Simulation summary

We ran a mean-field microkinetic model on rev-vdW-DF2 (worse than guessing on published processes) on the Ru(TMM)(CO)3/CH3CH2I/H2 ABC-type thermal ALD process for Ru on Ru(0001) (doses: 10 Pa for 2 s then 100 Pa for 10 s then 100 Pa for 10 s, with 5 s purges, tmm: trimethylenemethane) (remark: this model missed its lab check; the model has no sink for the precursor's carbon, so any that stays limits growth; by-products leave only because the model's crowding weakens their binding; self-limited growth, with solid C favoured; the precursor alone deposits more if its residues can form a compound) and found that its net Ru deposition per ALD cycle at 400 °C is 3.4 atoms/nm².